First-principles data

Within PBEsol, monoclinic O8Ti3Zr (space group Pm) (uniaxial [100] strain of -2%) is found to have a longest Zr–X distance (X = first-shell neighbor) of 2.141 Å and an average Poisson strain of 0.227 %.
orthorhombic BaO6PbZr2 (space group Amm2) was studied in PBEsol, where its longest Zr–X distance (X = first-shell neighbor) equals 2.155 Å.
Within PBE, orthorhombic HfRe2Si2Zr (space group Amm2) (uniaxial [100] strain of -2.25%) is found to have a longest Zr–X distance (X = first-shell neighbor) of 2.992 Å and an average Poisson strain of 0.619 %.
Within PBEsol, orthorhombic CuZr (space group Cmcm) (uniaxial [001] strain of +2%) is found to have a longest Zr–X distance (X = first-shell neighbor) of 3.320 Å and an average Poisson strain of -0.650 %.
monoclinic PdSi4TiZr2 (space group Pm) (-2.4% (001) biaxial strain) was studied in PBE, where its longest Zr–X distance (X = first-shell neighbor) equals 3.248 Å and its (001) out-of-plane strain equals 3.647 %.
ZrPtS4 (space group P2/m) (-1.6% biaxial strain in the (100) plane) was studied in PBE+D3(BJ), where its longest Zr–X distance (X = first-shell neighbor) equals 2.543 Å and its (100) out-of-plane strain equals 1.294 %.
monoclinic N4Si2Zr (space group Pm) (uniaxial [010] strain of -2.4%) was studied in PBE, where its longest Zr–X distance (X = first-shell neighbor) equals 2.125 Å and its average Poisson strain equals 0.449 %.
Within PBEsol, orthorhombic BaO6SrZr2 (space group Amm2) (+2.4% (001) biaxial strain) is found to have a longest Zr–X distance (X = first-shell neighbor) of 2.154 Å and a (001) out-of-plane strain of -1.816 %.
Within PBEsol, monoclinic CrMo5N8Zr2 (space group P2/m) (+3.6% (001) biaxial strain) is found to have a longest Zr–X distance (X = first-shell neighbor) of 2.296 Å and a (001) out-of-plane strain of -1.798 %.
Within PBEsol, monoclinic ZrO2 (space group P21/c) (+1.5% biaxial strain in the (001) plane) is found to have a longest Zr–X distance (X = first-shell neighbor) of 2.279 Å and a (001) out-of-plane strain of -1.352 %.
Within PBEsol, orthorhombic HfNi4Si4Zr (space group Cmmm) (uniaxial [010] strain of +0.5%) is found to have a longest Zr–X distance (X = first-shell neighbor) of 3.049 Å and an average Poisson strain of -0.191 %.
orthorhombic PtSi4Zr (space group Amm2) (at a pressure of 12 GPa) was studied in PBEsol, where its longest Zr–X distance (X = first-shell neighbor) equals 2.736 Å and its ΔV/V_0 equals -7.171 %.
Within PBEsol, monoclinic Ni2PdSi4Zr (space group Pm) (+1.5% (001) biaxial strain) is found to have a longest Zr–X distance (X = first-shell neighbor) of 3.256 Å and a (001) out-of-plane strain of -2.570 %.
Within LDA, Pb2ZrTiO6 (space group Amm2) (-1% uniaxial strain along [100]) is found to have a longest Zr–X distance (X = first-shell neighbor) of 2.307 Å and an average Poisson strain of 0.379 %.
orthorhombic HfZrO4 (hafnium zirconate) (space group Pmmn) was studied in PBEsol, where its longest Zr–X distance (X = first-shell neighbor) equals 2.073 Å.
monoclinic HfMo2N6Ti2Zr (space group Pm) (-2% (001) biaxial strain) was studied in r²SCAN, where its longest Zr–X distance (X = first-shell neighbor) equals 2.259 Å and its (001) out-of-plane strain equals 1.747 %.